Mo(C2H5)F3* → Mo(C2H5)F2* + F* on Mo(110)
functional: harmonic transition-state theory on RPBE//rev-vdW-DF2
remark: the saddle has no imaginary mode on a rigid slab
decadic logarithm of the forward rate coefficient in s⁻¹ at 200 °C: 9.7
decadic logarithm of the forward rate coefficient in s⁻¹ at 300 °C: 10.4
decadic logarithm of the forward rate coefficient in s⁻¹ at 400 °C: 10.8
log10 of the reverse reaction rate per site in s⁻¹ at unit coverages and 300 °C: 8.3

CCHCHCC(CHC)CHO* fragmentation step giving CCHCCHO* + CCHCHC* on an Ru(10-15) slab
functional: harmonic transition-state theory on optB88-vdW//rev-vdW-DF2
remark: the same calculation in rev-vdW-DF2 missed its lab check on barriers
decadic logarithm of the forward rate coefficient in s⁻¹ at 200 °C: 6.8
decadic logarithm of the forward rate coefficient in s⁻¹ at 300 °C: 8.0
decadic logarithm of the forward rate coefficient in s⁻¹ at 400 °C: 8.8
log10 of the reverse reaction rate per site in s⁻¹ at unit coverages and 300 °C: 1.9